Calculated properties

Q: What does PET-OMat-S (machine-learned potential) give for Mn2AsP (Pmc21) (1 + 1 superlattice)?
A: The formation energy is -0.44 eV/atom.